[harmonic transition-state theory on optB88-vdW//rev-vdW-DF2] CH3OH* → CH3O* + H* step on the (10-15) facet of Ru precovered with 1.2 DMBD per nm², 1.69 nm² cell, dmbd: 2,3-dimethylbutadiene (remark: the same calculation in rev-vdW-DF2 missed its lab check on clean surfaces' barriers; any barrier to entering the layer is left out): log₁₀ of the reaction probability per gas-surface collision at 300 °C, without blocking by the layer = 0.0